Within HSE12, Pt2V2Se5Te3 in P3m1, No. 156 is found to have a magnetic moment of 0.19 μB/atom.
monoclinic Sr$_{2}$Pt$_{6}$Sn in C2/m was studied in WC, where its density of states within about 0.2 eV of the Fermi level equals 0.399 states/eV per atom.